First-principles data

Au2AgIn (space group C2/m) by DFT (PBEsol) -> bulk modulus 128 GPa
PbMoO₂ (space group C2/m) by rVV10 -> volume 16.4 Å³/atom